First-principles data

compound	symmetry	functional	conduction-band effective mass [m_e]
tetragonal C₁₄H₁₈Cl₂HgN₂	P4̄b2, no. 117	r2SCAN+rVV10	1.80
NaCu2NpCl8	P-1	r2SCAN+rVV10	8.90
monoclinic AuSbSnTe₃	P2₁/m, no. 11	r2SCAN+rVV10	0.22
trigonal Mg₂O₉Ti₄	P3̄c1, no. 165	r2SCAN+U	6.10
HgSc2S4	Fd-3m	r²SCAN	0.16
orthorhombic NiP₂Rb₂	Cmcm, no. 63	r2SCAN+rVV10	1.10
CsPO2S	P-1	r2SCAN+rVV10	0.50
tetragonal BaCs₂Np₂S₇	I4/mmm, no. 139	r2SCAN+rVV10	15.00
tetragonal CrF₅Tl₂	P4/mmm, no. 123	r2SCAN+U	1.40
monoclinic Cr₂Rb₂Se₆Sn	C2/m, no. 12	r2SCAN+rVV10	1.50
orthorhombic O₇P₂V	Fdd2, no. 43	r2SCAN+U	7.90
tetragonal Au₂I₄Mn	I4̄2m, no. 121	r2SCAN+U+rVV10	0.24
monoclinic In₂Li₂Se₃Te	C2, no. 5	r2SCAN+rVV10	0.26
tetragonal CrCs₂H₅	P4/mmm, no. 123	r²SCAN	1.10
Na2SrMnBr6	R3	r2SCAN+U+rVV10	0.38
Cs2PuI2Br4	I4/mmm	r2SCAN+rVV10	26.00
tetragonal Br₂ClMgTl	P4/mmm, no. 123	r2SCAN+rVV10	0.35
triclinic C₂₂H₁₆N₂O	P1, no. 1	r2SCAN+rVV10	3.90
tetragonal Br₄OW	I4, no. 79	r2SCAN+rVV10	1.30
tetragonal Cs₂S₄U	I4/mmm, no. 139	r2SCAN+rVV10	2.30
BaPo	Fm-3m	r2SCAN+rVV10	0.37
orthorhombic AlCa₃P₃	Cmce, no. 64	r²SCAN	0.63
monoclinic CeCl₈InK₂	P2/m, no. 10	r2SCAN+U	24.00
monoclinic BiGa₂InS₆	C2/c, no. 15	r²SCAN	0.80